[r2SCAN+rVV10] FeCo4Pt (P6/mmm), +4.5% shear strain between [0001] and [11-20]: degree of spin polarisation around EF = -65.02 %, maximum site-projected spin moment = 3.056 Bohr magnetons, energy difference ΔE with respect to the unstrained lattice = 1.227 meV per atom, shear stress σs = 0.375 GPa
[r2SCAN+rVV10] CuSnF6 (P-31c): degree of spin polarisation around EF = -100 %, maximum site-projected spin moment = 0.821 Bohr magnetons